{"compound": "monoclinic Y4GaTe2S", "space_group": "No. 10", "method": "r²SCAN+rVV10", "DOS(E_F) [per eV per atom]": 0.39}
{"compound": "tetragonal Sr2PtAu3Al4", "space_group": "No. 115", "method": "DFT-r2SCAN", "distance between the nearest gold and aluminum atoms [Å]": 2.55, "distance between the nearest platinum and aluminum atoms [Å]": 2.55, "distance between the nearest strontium and platinum atoms [Å]": 3.40}
{"compound": "triclinic Rb2Cr2O7 (rubidium dichromate)", "space_group": "No. 2", "lab value": "Rb2Cr2O7 (phase not stated): refractive index = 1.824 (at 589 nm, greatest principal value)", "method": "r²SCAN shifted to the HSE06 gap", "RI (long-wavelength limit)": 1.87, "high-frequency dielectric constant": 3.49, "refractive index n (λ = 589 nm)": 1.93, "zero-frequency electronic birefringence Δn(0)": 0.117, "Δn(589 nm)": 0.128, "Abbe number": 19}
{"compound": "monoclinic Y3Ag2In4", "space_group": "No. 12", "method": "DFT-r2SCAN", "remark": "metallic, and in good metals electrons carry most of the heat", "Pugh's ratio B/G": 1.79, "longitudinal speed of sound [km s⁻¹]": 4.11, "transverse acoustic velocity [km s⁻¹]": 2.32, "average sound velocity [km s⁻¹]": 2.58, "T_D [K]": 266, "minimum lattice thermal conductivity κ_min [W/m-K]": 0.58}
{"compound": "KAs2F7", "space_group": "P21/c", "method": "r²SCAN+rVV10", "b-axis hole effective mass [m_e]": 2.2}
{"compound": "Ti2Co3", "space_group": "I4/mmm", "method": "DFT-r2SCAN", "mean Bader atomic volume of titanium [Å3]": 9.7, "mean Bader atomic volume of cobalt [Å3]": 15.0}
{"compound": "monoclinic Na2VSiO4(CO3)", "space_group": "No. 11", "method": "r²SCAN+U", "distance between the nearest carbon and oxygen atoms [Å]": 1.24, "distance between the nearest silicon and oxygen atoms [Å]": 1.61, "distance between the nearest vanadium and oxygen atoms [Å]": 1.82, "distance between the nearest sodium and oxygen atoms [Å]": 2.24}
{"compound": "rhombohedral La2Pd2Se", "space_group": "No. 166", "method": "r²SCAN+rVV10", "ρλ product along the least favorable axis [×10⁻¹⁶ Ω m²]": 225}
{"compound": "orthorhombic Sc4CoAs", "space_group": "No. 62", "method": "DFT-r2SCAN", "Co magnetic moment [μB]": 0.44}
{"compound": "orthorhombic Nb2IrZn", "space_group": "No. 47", "method": "DFT-r2SCAN", "bare Drude plasma energy [eV]": 5.81, "minimum unscreened plasma energy over polarizations [eV]": 5.72, "ħω of the lowest plasmon [eV]": 14.92, "total solar absorptance of an opaque surface [%]": 38, "daylight transmittance of a 10 nm film [%]": 20, "spectral width of the indefinite-permittivity range [eV]": 0.00}
{"compound": "tetragonal Ca5Pt2Ge", "space_group": "No. 140", "method": "DFT-r2SCAN", "real part of the relative permittivity at 633 nm": -1.6, "imaginary part of the dielectric constant at a wavelength of 633 nm": 16}
{"compound": "BaMg3Rh2", "space_group": "Cmcm", "method": "DFT-r2SCAN", "interband contribution to ε_2 at 3 eV": 7.0, "interband contribution to ε_2 at 5 eV": 3.8}
{"compound": "cubic V6RuSi", "space_group": "No. 200", "method": "DFT-r2SCAN", "C11 [GPa]": 382, "C12 [GPa]": 143, "C44 [GPa]": 88.6}
{"compound": "monoclinic CsK2Mn(PO4)2", "space_group": "No. 12", "method": "r²SCAN+U", "electron effective mass m_e* at 13° to [101] [m_e]": 26, "electron effective mass along b [m_e]": 43}
{"compound": "rhombohedral SrScPt2", "space_group": "No. 166", "method": "DFT-r2SCAN", "density of states at the Fermi level with spin-orbit coupling [per eV per atom]": 0.53}
{"compound": "rhombohedral LaPt3", "space_group": "No. 166", "method": "DFT-r2SCAN", "compression modulus [GPa]": 171}
{"compound": "tetragonal Sr8PdBi5", "space_group": "No. 82", "method": "r²SCAN+rVV10", "V_zz at the Pd nucleus [×10²¹ V/m²]": -2.85, "Pd quadrupolar asymmetry parameter η_Q": 0.00, "magnitude of the Pd quadrupole coupling constant [MHz]": 45.4, "highest Pd NQR frequency [MHz]": 13.6}
{"compound": "monoclinic AcTcO4Br", "space_group": "No. 12", "method": "r²SCAN shifted to the HSE06 gap", "computed optical absorption onset relative to E_g [eV]": 0.05, "direct optical absorption onset E_onset at 10 μm⁻¹ [eV]": 3.79, "linear absorption coefficient (direct transitions, 589 nm) [per μm]": 0.19, "ideal solar cell efficiency for a 0.5 μm thick absorber with direct absorption only [%]": 10.4}
{"compound": "cubic Cd7ZnTe8", "space_group": "No. 216", "method": "r²SCAN+rVV10 shifted to the HSE06 gap", "linear absorption coefficient (direct transitions, 589 nm) [per μm]": 4.4, "ideal solar cell efficiency for a 0.5 μm thick absorber with direct absorption only [%]": 28.6}
{"compound": "tetragonal PrNi2Si2", "space_group": "No. 139", "method": "DFT-r2SCAN", "CIE 1976 lightness": 66, "colour parameter a*": 6, "b* coordinate in CIELAB colour space": -4, "chroma (C*_ab)": 7}
{"compound": "trigonal Cs3KCr2O8", "space_group": "No. 164", "method": "DFT-r2SCAN", "m_e* [m_e]": 5.80}
{"compound": "orthorhombic SrAgAu2Ge", "space_group": "No. 44", "method": "DFT-r2SCAN", "mean Bader atomic volume of strontium [Å3]": 19.2, "mean Bader atomic volume of silver [Å3]": 21.0, "mean Bader atomic volume of gold [Å3]": 26.0, "mean Bader atomic volume of germanium [Å3]": 18.9}
{"compound": "orthorhombic LaBO3 (lanthanum borate)", "space_group": "No. 63", "method": "DFT-r2SCAN", "electron effective mass m_n* (density of states) [m_e]": 7.5, "electron effective density of states (Nc) at 300 K [per cm³]": 5.2e+20, "energy separation between the two lowest conduction bands [eV]": 0.00, "m_h* [m_e]": 2.7, "hole DOS effective mass [m_e]": 3.3, "valence band effective density of states N_v at 300 K [per cm³]": 1.5e+20}
{"compound": "tetragonal MnF4 (manganese tetrafluoride)", "space_group": "No. 88", "method": "DFT-HSE06", "highest Mn on-site moment magnitude within atom-centered spheres [μB]": 2.41}